Q: What does GGA-PBEsol give for Sc$_3$InN$_4$ (C2/c) (remark: doubtful: it includes the strain energy of another functional's geometry)?
A: The relative energy vs. Fmmm ordering is -8.367 meV/atom.

Task: estimate the GGA-PBE result for InGaSeTe (P4$_2$/mcm).
Answer: relative energy vs. Fmmm ordering 0.850 meV/atom

Task: estimate the GGA-PBEsol result for In$_2$TeS (P2$_1$/m) (remark: doubtful: it includes the strain energy of another functional's geometry).
Answer: relative energy vs. Fmmm ordering -15.56 meV/atom

Task: estimate the GGA-PBEsol result for Ga2TeSe (Pbcm) (remark: doubtful: it includes the strain energy of another functional's geometry).
Answer: relative energy vs. Fmmm ordering -5.188 meV/atom